SrCa3Ag6Al2 (space group R3m)
functional: PET-MAD-S 1.6 (machine-learned potential)
remark: without LO-TO splitting
top zone-centre optical mode: 219 cm-1

NaAgCdSnS4 (space group I-4)
functional: MACE-MPA-0 (machine-learned potential)
E$_{form}$: -0.57 eV atom⁻¹

LaSc3InN5 (space group Imm2)
functional: r2SCAN+rVV10
computed minimum direct energy gap: 0.507 eV

K$_{2}$Li$_{4}$BiAs (space group Pmm2, orthorhombic)
functional: r²SCAN
E$_{form}$: -0.65 eV atom⁻¹

SrMoSe4 (space group I41/a)
functional: r2SCAN+D3(BJ)-ATM
computed minimum direct energy gap: 0.563 eV

ZrIrAgIn (space group F$\bar{4}$3m, cubic)
functional: GGA-PBEsol
remark: without LO-TO splitting
top zone-centre optical mode: 176 cm-1

KHg2InSe4 (space group I222), +3% shear strain between [100] and [010]
functional: GGA-PBEsol
remark: without LO-TO splitting
top zone-centre optical mode: 240 cm-1

NaTlCdTe2 (space group C2/m)
functional: r²SCAN
transverse wave speed c$_{T}$ in a polycrystalline solid: 1.286 km s⁻¹
θ$_{D}$ from elastic constants: 131.9 K

AsTe$_{2}$ (space group C2/m, monoclinic)
functional: PET-OMAD-S+D3(BJ) (machine-learned potential)
remark: without LO-TO splitting
top zone-centre optical mode: 192 cm-1

Ti$_{2}$NiAl$_{8}$ (space group P4/mmm, tetragonal), constrained to the Zr$_{2}$NiAl$_{8}$ lattice
functional: r²SCAN
mean nearest-neighbor separation: 2.669 Å
⟨d⟩ from the Ti site to its 12 NNs: 2.880 Å

SiGe (space group C2/c, monoclinic)
functional: PET-OMAD-S (machine-learned potential)
V/N: 21.2 Å³ per atom

Li$_{2}$AcInSe$_{3}$S (space group Cm, monoclinic)
functional: HSE
V/N: 24.3 Å³ per atom